Calculated properties

With r2SCAN, we obtain for the (100) surface of Si2ON2 (Cmc21) a surface energy of 2.72 J/m2.

With r2SCAN+rVV10, we obtain for the (111) surface of Cs2HgSiTe4 (C2/c) a surface energy of 0.21 J/m2.

Calculations on a (001)-oriented surface of magnesium palladium antimonide Mg5Pd5Sb (Pmm2, #25) with r2SCAN+rVV10 yield a surface energy of 1.13 J/m2.

With r2SCAN, we obtain for the Ba2Hg(BO3)2(111) surface (C2/m, #12) a surface energy of 0.31 J/m2.

With r2SCAN, we obtain for a (310)-oriented surface of praseodymium osmium boride PrOs4B4 (P42/n, #86) a surface energy of 2.44 J/m2.

With r2SCAN, we obtain for the (100) surface of Pd19Pt2Au6O30 (Cmmm) a surface energy of 0.05 J/m2.

With r2SCAN, we obtain for a (111)-oriented surface of cobalt nickel boride CoNiB2 (Amm2, #38) a surface energy of 1.89 J/m2.

With r2SCAN+U, we obtain for the (011) surface of CaSnW2O8 (C2) a surface energy of 0.35 J/m2.

With PBEsol, we obtain for a (221)-oriented surface of Mg-Pd-Sn compound Mg4Pd5Sn4 (P-43m, #215) a surface energy of 1.10 J/m2.

Calculations on the MgSi9C9(11-21) surface (P3m1, #156) with PBEsol (remark: may be polar) yield a surface energy of 3.09 J/m2.

Calculations on the (01-12) surface of FeO(OH) (R3m) with r2SCAN+rVV10 (remark: may be polar) yield a surface energy of 0.97 J/m2. When FeO(OH) (lepidocrocite (γ), Cmcm) is measured, the mean surface energy is 0.62 J/m² (surface enthalpy, unhydrated surface).

With r2SCAN, we obtain for the CuAlSi2As4(121) surface (I-4, #82) a surface energy of 0.86 J/m2.

With r2SCAN, we obtain for the Zn2GeSiSb4(132) surface (I-4, #82) (remark: may be polar) a surface energy of 0.66 J/m2.

Calculations on the PH4Br(112) surface (P4/nmm, #129) with r2SCAN+rVV10 yield a surface energy of 0.39 J/m2.

Calculations on the (110) surface of Ta3Ru (Fm-3m) with r2SCAN yield a surface energy of 2.76 J/m2.

With r2SCAN, we obtain for the Ru4Te7Se(3-1-21) surface (R3, #146) a surface energy of 1.15 J/m2.

With r2SCAN+U, we obtain for the (112) surface of FeVO4 (Cmcm) a surface energy of 0.68 J/m2.

With r2SCAN, we obtain for a (11-20)-oriented surface of gadolinium lutetium oxide GdLu3O6 (R3, #146) a surface energy of 1.55 J/m2.

Calculations on the GeClF(101) surface (Pnma, #62) with r2SCAN+D4 yield a surface energy of 0.16 J/m2.

With PBEsol, we obtain for the (0001) surface of Ti3SiB4 (P-6m2) a surface energy of 2.95 J/m2.

Calculations on the Ag2BeGeS4(100) surface (I-4, #82) with r2SCAN yield a surface energy of 0.60 J/m2.

With r2SCAN+rVV10, we obtain for the (231) surface of Mg4HgCd2ZnSb16 (I222) (remark: may be polar) a surface energy of 0.54 J/m2.

Calculations on a (001)-oriented surface of magnesium mercury antimonide MgHgSb2 (P21/c, #14) with r2SCAN yield a surface energy of 0.30 J/m2.

With r2SCAN, we obtain for a (210)-oriented surface of Rb-Au compound RbAu (Fm-3m, #225) a surface energy of 0.19 J/m2.

With r2SCAN, we obtain for a (101)-oriented surface of W-Be compound WBe2 (I4/mmm, #139) a surface energy of 2.39 J/m2.

With r2SCAN+rVV10, we obtain for the (001) surface of Ca3Rh (C2/m) a surface energy of 0.36 J/m2.

With PBEsol, we obtain for the (101) surface of HoCoSi (Pnma) (no spin) a surface energy of 1.34 J/m2.

Calculations on the wurtzite ZnO(10-10) surface with r2SCAN yield a surface energy of 1.11 J/m2.

Calculations on a (0001)-oriented surface of V-W compound VW4 (R-3m, #166) with r2SCAN yield a surface energy of 3.89 J/m2.

With r2SCAN, we obtain for the IrSbTe(110) surface (P213, #198) a surface energy of 1.36 J/m2.

Calculations on a (11-20)-oriented surface of gallium aluminum oxide Ga2AlO4 (R3m, #160) with r2SCAN yield a surface energy of 1.49 J/m2.

Calculations on a (0001)-oriented surface of tin selenide SnSe2 (P-3m1, #164) with r2SCAN yield a surface energy of 0.03 J/m2.